Formula, System, Method, Remark, Result
α-cristobalite SiO2(101) with 4.9 single silanols per nm², "C atom (in C12H29HfN3; bonded to H, N and C) of the adsorbed product of the step O-Hf(NEt2)3* + H → O-Hf(NEt2)2(NEtCHMe)* + H2 (earlier: Hf(NEt2)4 binds at O-H and loses NEt2 as HNEt2), coverage 0.61 per nm²", PBEsol ΔSCF on r2SCAN+rVV10 geometries, not checked against measurements; the product may have lower forms; about the mean of a spin-split line, "core-level C 1s binding-energy shift (relative to C bonded to 2 H, N and C in gaseous Hf(NEt2)4, a mean over 8 such atoms) -0.72 eV"
a shorted capacitor of wurtzite Zn0.67Mg0.33O (0001) between Si-ended NiSi2(111) electrodes, "8 cation planes thick, ordered alloy with zigzag chains of the rarer cation, fluorite-type NiSi2 strained to fit the film, abrupt single-domain model", r2SCAN+rVV10, "this method missed its lab check; carriers spilled into the film in r2SCAN+rVV10, so barriers and fields reflect a pinned band edge, not the interface; includes any change in the interface's bonding", n-type SBH difference between polarization states (away from minus toward the electrode) 0.00 eV; effective screening length λ_eff 0.000 Å